| Crystal | Case | Functional | Remark | Result |
|---|---|---|---|---|
| unsaturated bond on a Si atom bonded to three other Si atoms, close to the interface of HfO2 on Si(001) | 0.6 Å into the Si from interface 1, the upper (001) face of Si against HfO2, total charge +1, reaction: among the atoms of Si-H + H on an anion, a step that breaks Si-H and O-H and forms Si-H and O-H | DFT-HSE06 | one path at one site in one model; a more direct path may be much lower; the end differs between HSE06 and r2SCAN; this method missed its lab check | backward barrier 1.46 eV |
| Si(111) with one F bonded to every outermost Si atom | etch step (*Si)2SiF2 + HF(g) → (*Si)SiF3 + *SiH (HF breaking the Si-Si back bond; once the site has reacted with 1 F2), 1.15 nm² cell | HSE06-D3(BJ)//r2SCAN+rVV10 with a ωB97M-V cluster correction | r2SCAN+rVV10 missed its lab check on barriers; an adsorbed atom starts beneath the surface; other bonds change too | barrier height for the reverse reaction 2.45 eV |
| Si dangling bond with mixed back-bonding (two C, one N) near nitrided-SiO2-covered 4H-SiC(11-20) | 0.6 Å into the 4H-SiC from interface 1, total charge 0, reaction: Si• + HCl → Si-Cl + H | HISS | one path at one site in one model; the products have a lower arrangement; not checked against measurements | backward barrier 0.40 eV |
| otherwise H-covered 4H-SiC(0001) | reaction SiCl3CH3(g) → SiCl2CH3* + Cl* (dissociative adsorption) at two neighbouring top atoms (bare Si and bare Si), 0.98 nm² cell | RPBE//r2SCAN+rVV10 | r2SCAN+rVV10 missed its lab check on barriers; a spin crossing wasn't calculated | reverse activation barrier Ea(rev) 2.03 eV |